Simulation summary

Q: What does r²SCAN+rVV10//rev-vdW-DF2 give for the elementary step CH2CO* + * → CH2* + CO* on Si-terminated CoSi2(111) (remark: not checked against measurements)?
A: The energy change of the surface reaction, each species adsorbed on its own is -0.18 eV.

Task: estimate the PBE0-D3(BJ)//ωB97X-D3(BJ) result for the gas-phase dissociative electron attachment e⁻ + tBu-dad → (CH3)2CNCHCHNC(CH3)3⁻ + CH3 (parent molecule: 1,4-di-tert-butyl-1,4-diazabutadiene) (remark: not checked against measurements).
Answer: 0 K thermochemical threshold energy 1.46 eV

Q: What does harmonic transition-state theory on r²SCAN+rVV10//rev-vdW-DF2 give for the loss of one H atom from adsorbed SiH3N(CH3)2 to the Mo(321) surface, leaving SiH2N(CH3)2* and H* (remark: the same calculation in rev-vdW-DF2 missed its lab check on barriers; it probably has a faster way to split)?
A: The 200 °C forward rate constant, log10(k/s⁻¹) is 13.0, the 300 °C forward rate constant, log10(k/s⁻¹) is 13.1, the 400 °C forward rate constant, log10(k/s⁻¹) is 13.1, the log10 of the reverse rate constant in s⁻¹ at 300 °C, per site at unit coverages is 5.0 and the log₁₀ of the surface reaction probability per collision from the gas phase at 300 °C is 0.0.

Q: What does r²SCAN+rVV10 give for HfI4 adsorbed on amorphous SiO2 with 4.1×10¹⁴ OH/cm² (1.45 nm² cell) (remark: one patch of a glass that a learned potential made; the reference surface relaxed to a lower form; the slab has a lower form)?
A: The change in the cell's dipole moment on adsorption (positive if its positive end points outward) is -0.73 e Å, the zero-point energy correction to the adsorption energy is 0.01 eV and the entropy change upon adsorption within the harmonic approximation, T = 250 °C, p = 1 bar is -208 J/(mol K).

Task: estimate the LAK + Landauer transport result for about 10 Å of melt-quenched W2C sandwiched between fcc Rh(111) contacts (the lowest in energy of 3 small samples, listed from the bottom up, close-packed rows parallel, the two leads aligned) (remark: the same calculation in r2SCAN missed its lab check on sharp joins of pure metals; a learned potential made the glass).
Answer: RA product 2.59 fΩ m², mean electron reflectivity 85.3 % and Landauer conductance per unit area 0.3299 ×10¹⁵ S/m²

Q: What does transition-state theory on optB88-vdW//r²SCAN+rVV10 give for bis(cyclopentadienyl)dihydridomolybdenum adsorbed on a full inhibitor layer of acetic acid (bound by AcOH → C2H3O2* + ½ H2; 5.6 per nm²) on pristine (100) surface of TiN (1.78 nm² cell) (remark: not checked against measurements; with estimated vibrations)?
A: The Arrhenius Ea for molecular desorption at 250 °C is 0.53 eV, the decadic logarithm of the molecular desorption rate constant in s⁻¹ at 150 °C is 10.7, the decadic logarithm of the molecular desorption rate constant in s⁻¹ at 250 °C is 11.9 and the decadic logarithm of the molecular desorption rate constant in s⁻¹ at 350 °C is 12.7.

Q: What does one-shot HSE06 on r²SCAN+rVV10 orbitals and geometries give for a free-standing (111) film of 5 cation layers cut from polar orthorhombic (Pca21) Hf0.5Zr0.5O2 (polar axis c, Hf and Zr in alternate planes, with 4 HF taken up on each face per 45 Å² cell) (remark: this method missed its lab check; some molecules are loosely bound and turn easily; sensitive to the arrangement of H; the k-mesh can miss a band edge)?
A: The ionization energy (IE) from the bulk VBM at the face with positive polarization charge is 6.41 eV and the bulk-based ionization potential (IP) of the negative polar face is 9.65 eV.

Task: estimate the transition-state theory on HSE06-D3(BJ)//r²SCAN+rVV10 result for the reaction O-H* + Ru(EtCp)(NC4H4) → O-Ru(EtCp)* + pyrrole (Ru(EtCp)(NC4H4) = (ethylcyclopentadienyl)(pyrrolyl)ruthenium) on (0001) surface of β-Si3N4 with 6.0 OH and 6.0 NH groups per square nanometre (1.50 nm² cell, gas at 10 Pa) (remark: not checked against measurements; the slab has a lower form).
Answer: Arrhenius desorption energy E_des of the gaseous product, T = 250 °C 0.97 eV and 250 °C desorption rate constant of the gaseous product, as log10(k/s⁻¹) 8.3

Q: What does HSE give for a C atom (bonded to 4 Si at 1.88 to 1.90 Å; 2.6 Å from the defect's centre; 1.4 Å into the 4H-SiC from the interface at the Si face (0001) of 4H-SiC) at a C dangling bond (backed by three Si, a C adatom on the hollow site) (charge +1; 0.3 Å into the amorphous SiO2 from the interface at the Si face (0001) of 4H-SiC) in a stack of atomistic model 4 of SiO2 on the basal planes of 4H-SiC (remark: one small model of the interface)?
A: The ground-state IAO charge of C is -1.05 e.

Task: estimate the r²SCAN ΔSCF result for the point defect F(As) in zinc blende GaAs (charge 0, atom: As with 4 Ga at 2.47 to 2.50 Å, 3.9 Å from the defect) (remark: such values missed their lab check; one k-point can split like atoms by about 0.3 eV).
Answer: ΔEB(As 3d) relative to the perfect crystal 0.10 eV, As 3d BE shift due to initial-state effects, relative to the perfect lattice 0.14 eV and final-state contribution to the As 3d core-level shift relative to the perfect crystal -0.04 eV

Q: What does B3LYP-D4/C-PCM give for the second transition state in the aqueous oxidation of the Si-Si bond of Si(SiH3)2(OH)-SiH3 (a cluster model of silicon) by ClO⁻ (3 further explicit waters, etchant at 1 mol/L, multistep oxidation; at this point: Si-O forms, Si-Si breaks and O-Cl breaks)?
A: The internuclear distance of the scissile Si–Si bond to the leaving group is 2.388 Å, the imaginary-mode frequency νi (magnitude) is 291 cm^-1, the length of the partially formed Si-O bond is 2.834 Å and the angle between the incoming and leaving groups at the reaction center is 40 degrees.

Task: estimate the r²SCAN result for the non-polar Pbcn phase of Hf0.5Zr0.5O2 with 3.12% of the cations replaced by Cd and 1.56% of the O sites vacant for charge compensation (stress-free, one quasi-random Zr16Hf15CdO63 cell) (remark: not checked against measurements).
Answer: smallest of the three pseudocubic lattice parameters 4.962 Å, intermediate pseudocubic lattice constant 5.233 Å and largest of the three pseudocubic cell lengths 5.732 Å

Q: What does r²SCAN give for V(O)–V(O) in wurtzite BeO (charge +2, atom: O with 5 Be at 1.65 to 2.06 Å, 2.6 Å from the defect) (remark: the vacancy's electrons may be shared out unevenly)?
A: The QTAIM atomic charge of O in the ground state is -1.76 e and the change in O Bader charge relative to the perfect crystal is -0.04 e.

Task: estimate the r²SCAN result for the point defect O(i) in Cu (space group Fm-3m) (most stable site, O next to 6 Cu).
Answer: Bader charge on O -1.13 e and QTAIM atomic basin volume of O 8.2 Å3

Task: estimate the optB88-vdW//rev-vdW-DF2 result for the reaction WO(OH)Cl2* → WO2Cl2* + H* on Si-terminated tetragonal WSi2(112) (remark: the same calculation in rev-vdW-DF2 missed its lab check; the surface itself rearranges).
Answer: energy barrier for the surface reaction from the adsorbed initial state 0.74 eV

Q: What does r²SCAN give for vacancy-mediated migration of W in TiB2 (space group P6/mmm) (on Ti's site, paired with a vacancy of Ti) (remark: not checked against measurements; activation energies built on it missed their lab check)?
A: The migration energy in the (001) plane is 7.75 eV, the upper bound on the migration barrier for three-dimensional diffusion is 10.13 eV and the highest transition-state energy among the impurity hops, referenced to the ground-state impurity–vacancy complex is 7.75 eV.